Simulation summary

* CsCl-type CsAu: r2SCAN+D4 (remark: doubtful: it includes the strain energy of another functional's geometry) formation energy from the elements -0.31 eV atom⁻¹
* tetragonal LaPtGe (110) [I41md, No. 109], 7.6 Å thick film: PET-OMat-S (machine-learned potential) surface formation energy 0.91 J/m^2
* monoclinic ordered GeS0.5Se1.5 [C2, No. 5], P dopant on a Se site (site 1 of 2), 1-in-18 doping, with +2% equibiaxial strain parallel to (100), a {001} plane of the underlying tetragonal lattice: RPBE total magnetization of the cell 1 Bohr magnetons, maximum local spin moment 0.767 Bohr magnetons
* monoclinic Li2Ag5 [C2/m, No. 12]: PBE shortest nearest-neighbor distance 2.793 angstrom